Q: What does DFT-LDA give for cubic perovskite cesium cadmium fluoride?
A: The lowest optical phonon at the zone centre (negative if imaginary) is 82.89 cm⁻¹, the mean electronic relative permittivity is 2.746, the long-wavelength refractive index (mean over directions) is 1.657 and the birefringence (extraordinary less ordinary index) is 0.000.

Q: What does DFT-LDA give for YRh₃C (yttrium rhodium carbide) (space group Pm3̄m, no. 221) (-1.5% uniaxial strain along [111])?
A: The lowest optical phonon at the zone centre (negative if imaginary) is 84.34 cm⁻¹.

Task: estimate the DFT-LDA result for an ultrathin sheet of tin monoselenide (+1.5% biaxial strain in its plane).
Answer: lowest optical phonon at the zone centre (negative if imaginary) 44.69 cm⁻¹

Task: estimate the CHGNet 0.3.0 (machine-learned potential) result for lanthanum hexaboride (space group Pm3̄m, no. 221).
Answer: lowest optical phonon at the zone centre (negative if imaginary) 82.87 cm⁻¹

Q: What does Stillinger-Weber (force field) give for an ultrathin sheet of ordered W₀.₅Mo₀.₅Te₂ (-1.6% biaxial strain in its plane)?
A: The lowest optical phonon at the zone centre (negative if imaginary) is 88.06 cm⁻¹.

Task: estimate the Stillinger-Weber (force field) result for ordered CdS₀.₄Se₀.₂Te₀.₄ (space group R3m, no. 160) (-2.25% uniaxial strain along [0001]).
Answer: lowest optical phonon at the zone centre (negative if imaginary) 36.45 cm⁻¹

Task: estimate the GGA-PBEsol result for the La-Au-Al compound LaAuAl₃ (space group I4mm, no. 107) (at 6 GPa).
Answer: lowest optical phonon at the zone centre (negative if imaginary) 90.29 cm⁻¹

Q: What does GGA-PBE give for ordered Cd₀.₅Zn₀.₅O (space group P3m1, no. 156)?
A: The lowest optical phonon at the zone centre (negative if imaginary) is 79.94 cm⁻¹.

Q: What does GGA-PBEsol give for tetragonal BTO (space group P4mm, no. 99) (+0.75% biaxial strain in the (100) plane)?
A: The lowest optical phonon at the zone centre (negative if imaginary) is -153.0 cm⁻¹, the mean electronic relative permittivity is 6.202 and the long-wavelength refractive index (mean over directions) is 2.490.
As measured, unstrained BaTiO3 (P4mm) has an electronic permittivity of 5.76 (approximate, square of visible refractive index 2.4) and a refractive index of 2.4 (average index).

Task: estimate the PET-OMat-S (machine-learned potential) result for NbZrCN (space group P4/mmm, no. 123).
Answer: lowest optical phonon at the zone centre (negative if imaginary) 193.5 cm⁻¹

Task: estimate the GGA-PBEsol result for TaZrSi2 (space group R-3m) (+2% biaxial strain in the (0001) plane).
Answer: lowest optical phonon at the zone centre (negative if imaginary) 148.9 cm⁻¹

Task: estimate the GGA-PBE result for hcp osmium.
Answer: lowest optical phonon at the zone centre (negative if imaginary) 163.0 cm⁻¹

Q: What does r2SCAN+rVV10 give for SnSc₂Te₄ (tin scandium telluride) (space group R3̄m, no. 166)?
A: The lowest optical phonon at the zone centre (negative if imaginary) is 41.51 cm⁻¹.

Q: What does GGA-PBE give for ordered Cd₀.₅Zn₀.₅S₀.₅Se₀.₅ (space group P3m1, no. 156) (+2% biaxial strain in the (0001) plane)?
A: The lowest optical phonon at the zone centre (negative if imaginary) is 47.75 cm⁻¹.

Task: estimate the GGA-PBE result for low quartz (silicon dioxide) (-3% biaxial strain in the (0001) plane, other dimensions held).
Answer: lowest optical phonon at the zone centre (negative if imaginary) 129.9 cm⁻¹

Q: What does MACE-MPA-0 (machine-learned potential) give for Ba₂LaNa₃O₆ (barium lanthanum sodium oxide) (space group P4/mmm, no. 123)?
A: The lowest optical phonon at the zone centre (negative if imaginary) is -74.17 cm⁻¹.

Q: What does GGA-PBE give for the La-Sn-Pt compound LaSnPt₂ (space group P4/mmm, no. 123)?
A: The lowest optical phonon at the zone centre (negative if imaginary) is -37.45 cm⁻¹.

Q: What does rVV10 give for BaBrI (space group F4̄3m, no. 216)?
A: The lowest optical phonon at the zone centre (negative if imaginary) is 83.52 cm⁻¹.

Q: What does r²SCAN give for BiBaLiTeO₆ (space group F4̄3m, no. 216)?
A: The lowest optical phonon at the zone centre (negative if imaginary) is -234.2 cm⁻¹.

Q: What does GGA-PBE give for ordered HgCaAs₀.₅Sb₀.₅ (space group P4mm, no. 99)?
A: The lowest optical phonon at the zone centre (negative if imaginary) is 27.16 cm⁻¹.

Q: What does PBE+D3 give for nitratine (NaNO3) (space group R-3c) (-2% biaxial strain in the (0001) plane)?
A: The lowest optical phonon at the zone centre (negative if imaginary) is 32.28 cm⁻¹.

Task: estimate the GGA-PBE result for K2S (space group Fm-3m).
Answer: lowest optical phonon at the zone centre (negative if imaginary) 123.5 cm⁻¹, mean electronic relative permittivity 3.100, long-wavelength refractive index (mean over directions) 1.761 and birefringence (extraordinary less ordinary index) 0.000

Task: estimate the PBE+D3(BJ) result for CuAlF₄ (copper aluminum fluoride) (space group Cmmm, no. 65) (at 0.5 GPa).
Answer: lowest optical phonon at the zone centre (negative if imaginary) -37.51 cm⁻¹

Q: What does PET-OMAD-S (machine-learned potential) give for GeSi9 (space group R3m)?
A: The lowest optical phonon at the zone centre (negative if imaginary) is 64.18 cm⁻¹.

Task: estimate the GGA-PBEsol result for B4 magnesia.
Answer: lowest optical phonon at the zone centre (negative if imaginary) 192.2 cm⁻¹

Task: estimate the PET-OMat-S (machine-learned potential) result for Cd3BeZnSeTe4 (space group C222).
Answer: lowest optical phonon at the zone centre (negative if imaginary) 33.73 cm⁻¹

Q: What does MACE-MPA-0+D3(BJ) (machine-learned potential) give for rhombohedral TaBiBa₂O₆?
A: The lowest optical phonon at the zone centre (negative if imaginary) is 31.07 cm⁻¹.

Q: What does PET-OMat-S+D3(BJ) (machine-learned potential) give for marcasite-type RuSb2 (space group Pnnm)?
A: The lowest optical phonon at the zone centre (negative if imaginary) is 88.88 cm⁻¹.

Task: estimate the GGA-PBEsol result for Ga₂AlSb₃ (gallium aluminum antimonide) (space group P3m1, no. 156) (+2% biaxial strain in the (10-10) plane, other dimensions held).
Answer: lowest optical phonon at the zone centre (negative if imaginary) 28.32 cm⁻¹

Q: What does PET-OMat-S (machine-learned potential) give for Ti₃C₂Ta (space group P6₃/mmc, no. 194)?
A: The lowest optical phonon at the zone centre (negative if imaginary) is 28.82 cm⁻¹.

Q: What does SevenNet-0 (machine-learned potential) give for In₃B₅C (space group Amm2, no. 38) (remark: doubtful: it relaxed to a cell whose proportions differ from the given one's by over 8%)?
A: The lowest optical phonon at the zone centre (negative if imaginary) is -62.31 cm⁻¹.

Task: estimate the PET-OMat-S (machine-learned potential) result for the Th-Cu compound Th₂Cu (space group I4/mcm, no. 140).
Answer: lowest optical phonon at the zone centre (negative if imaginary) 12.54 cm⁻¹